LC-ωPBE gives a dangling bond of O3≡Si• type near the Si(001)/SiO2 interface (3.1 Å into the amorphous SiO2 from interface 1, total charge 0, reaction: Si• + H2 → Si-H + H) (remark: one path at one site in one model; the products have a lower arrangement; the same calculation in HSE06 missed its lab check) an EFS − E(DB⁰) − E(H2, gas) of 0.23 eV.

HSE06 predicts that a Si dangling bond (backed by three Si, a centre of the Pb family) near the interface of SiO2 on Si0.75Ge0.25(110) strained to Si (0.9 Å into the Si0.75Ge0.25 from interface 1, total charge 0, reaction: Si• + H2 → Si-H + H) (remark: one path at one site in one model; the released atom ends up bonded, not free; the products have a lower arrangement; this method missed its lab check) has an EFS − E(DB⁰) − E(H2, gas) of 0.45 eV.